formula  system  method  remark  vertical transition energy for radiative electron capture, initial charge state +2 [eV]
baddeleyite-type HfO2  Ru_Hf defect, total magnetic moment 2 μB for q = +2 and 3 μB for q = +1  r²SCAN  a lower electronic state was found; such energies were too low in their lab check  3.25